- PrIrIn₅ (001) surface [P4/mmm], outermost layer PrIn, subsurface 2 In: r²SCAN work function Φ 3.40 eV
- Fe₃Al₂Si₄ (001) surface [Cmcm], outermost layer Al, subsurface Fe: r²SCAN work function Φ 3.94 eV
- B2 YCd [Pm-3m], (100) surface, ending in Cd over Y: r²SCAN work function Φ 4.03 eV
- Pd₅AlGe (001) surface [P4/mmm], outermost layer half a plane of Ge, subsurface 2 Pd: r²SCAN work function Φ 4.73 eV
- ErMoB₄ (010) surface [Pbam], outermost layer B, subsurface B and Er: r²SCAN work function Φ 4.45 eV
- LaRuGe₃ (001) surface [I4mm], outermost layer Ge, subsurface La: r²SCAN work function Φ 4.40 eV
- Li₃Al₂ (011̄2) surface [R3̄m], outermost layer Li, subsurface Li and Al: r²SCAN work function Φ 2.95 eV
- Sc₂RuInC (100) surface [P4/mmm], outermost layer ScRuC, subsurface ScIn: r²SCAN work function Φ 3.56 eV
- Ag₃VSe₃S (022̄1) surface [R3m], outermost layer 3 Ag, subsurface Se: r²SCAN+rVV10 work function Φ 5.90 eV
- Sc₃SeS₂ (011) surface [Immm], outermost layer half a plane of Se, subsurface Sc: r²SCAN work function Φ 3.71 eV
- PuRu3B2 [P6/mmm], (10-10) surface, ending in B over 2 Ru: r²SCAN work function Φ 5.23 eV
- MnP-type tungsten phosphide (001) surface, outermost layer P, subsurface W: r²SCAN work function Φ 4.87 eV
- WRu₃ (010) surface [Pmmn], outermost layer half a plane of Ru, subsurface WRu: r²SCAN work function Φ 4.38 eV
- A15 Mo3Ge [Pm-3n], (110) surface, ending in half a plane of Ge over Mo: r²SCAN work function Φ 4.56 eV
- Sr6Nb7O21 [R-3], (21-31) surface, ending in Sr6O7 over Nb7O14: r²SCAN work function Φ 1.07 eV
- L12 TaRh3 [Pm-3m], (111) surface, ending in TaRh3 over TaRh3: r²SCAN work function Φ 4.93 eV
- La₃V₂N₆ (001) surface [I4/mmm], outermost layer N, subsurface La: r²SCAN work function Φ 1.84 eV
- Ta₃Co₅B₂ (001) surface [P4/mbm], outermost layer 5 Co, subsurface Ta₃B₂: r²SCAN work function Φ 4.54 eV
- SrAgZn (101) surface [Imm2], outermost layer 2 Zn, subsurface 2 Ag: r²SCAN work function Φ 3.69 eV
- YbAuIn [P-62m], (11-21) surface, ending in AuIn over Yb: r²SCAN work function Φ 3.95 eV
- CaYCu₄Si₄ (001) surface [P4/mmm], outermost layer half a plane of Ca, subsurface Si: r²SCAN work function Φ 2.82 eV
- ZrBe₅ (0001) surface [P6/mmm], outermost layer ZrBe₂, subsurface 3 Be: r²SCAN work function Φ 4.43 eV
- Ba₂Pd₅Ge₄ (021) surface [Cmce], outermost layer 4 Ge, subsurface Ba: r²SCAN work function Φ 3.76 eV
- Sr₃Ga₃Al (001) surface [C2/m], outermost layer Sr, subsurface Al: r²SCAN work function Φ 2.52 eV
- B31 manganese phosphide (101) surface, outermost layer P, subsurface P and 2 Mn: r²SCAN work function Φ 4.95 eV
- NbWB3 [Cmcm], (110) surface, ending in Nb over W: r²SCAN work function Φ 4.28 eV
- Cu10Sn3 [P63/m], (0001) surface, ending in 4 Cu over Cu: r²SCAN work function Φ 4.70 eV
- Sr₃In₅ (001) surface [Cmcm], outermost layer Sr, subsurface In: r²SCAN work function Φ 2.89 eV
- L12 TiCo3 [Pm-3m], (111) surface, ending in TiCo3 over TiCo3: r²SCAN work function Φ 4.93 eV
- FeCoB₂ (100) surface [Amm2], outermost layer FeB, subsurface CoB: r²SCAN work function Φ 4.75 eV
- Zr3TiN4 [R-3m], (0001) surface, ending in half a plane of Ti over N: r²SCAN work function Φ 3.63 eV
- YRu₂RhB₂ (010) surface [Cmmm], outermost layer B, subsurface 2 Ru: r²SCAN work function Φ 5.40 eV